Calculated properties

cubic YLaInSn (space group F-43m), on the lattice of CaLaInSn by BEEF-vdW => frequency of the lowest Γ-point optical mode (negative values denote imaginary frequencies) 95.37 cm⁻¹
hexagonal SnHgSeTe (space group P6_3mc) by rVV10 (remark: without LO-TO splitting) => highest-frequency Γ mode without LO–TO splitting 171 cm⁻¹
rhombohedral In4Al4SbAs7 (space group R3m) by PBEsol+D3 => calculated Eg 0.00 eV
monoclinic Ga2Te5 (digallium pentatelluride) (space group C2/m) by rVV10 => directionally averaged hole effective mass (harmonic mean) 0.257 m0, isotropic shear modulus μ (Hill approximation) 13.25 GPa, polycrystalline Young's modulus (Hill) 33.33 GPa, VRH Poisson's ratio 0.257